First-principles data

When a (110) slab of FeSi-type AlPd (film thickness 13.7 Å) is calculated with v2-sregTM, the density of states within about 0.2 eV of the Fermi level is 0.363 states/eV per atom.